DFT results

Q: What does MS-PBEl give for Cd on the Au site in Nb3Au (P4/mmm, tetragonal) (1 in every 8 substituted) (remark: doubtful: it includes the strain energy of another functional's geometry)?
A: The substitution energy is 0.94 eV.

Q: What does r²SCAN give for Cd on the Mo site in β-Mn-type Mo3Al2C (1 in every 12 substituted)?
A: The substitution energy is 2.11 eV.

Task: estimate the GGA-PBEsol result for Sb on the P site in BaAu2P4 (Fddd, orthorhombic) (1 in every 16 substituted).
Answer: substitution energy 0.55 eV

Q: What does GGA-PBEsol give for Cu substituting for Pd in Ti6PdAu (Pm-3) (1 in 4)?
A: The substitution energy is 1.21 eV.